First-principles data

Formula, Space group, System, Functional, Result
tetragonal Pb3O4, -, H_{i}, the study of a defect in HSE06 (with r2SCAN's lattice and size correction), "HSE06 donor charge transition level below the conduction band minimum 0.50 eV; EA − E_VBM of the defect (HSE06) 1.71 eV; HSE06 energy separation between the deepest defect level and the nearest band edge 0.50 eV; HSE06 defect formation energy of interstitial hydrogen in the +1 charge state (Fermi level at the VBM, H2 gas reservoir) -1.26 eV"
RaY2O2, I4/mmm, -, r2SCAN+rVV10, ΔHf -2.50 eV atom⁻¹